Crystal; Space group; Case; Method; Cell parameter a [Å]; Unit-cell edge length b [Å]; Lattice constant c [Å]; Mass density [g/cm^3]; Average nearest-neighbor distance ⟨dNN⟩ [Å]; Shortest Si–neighbor distance in the first coordination shell [Å]
Ni1 Pt1 Si2; Pmc2₁; +3.6% uniaxial strain along [010]; r²SCAN; 3.404; 6.021; 5.327; 9.428; 2.331; 2.308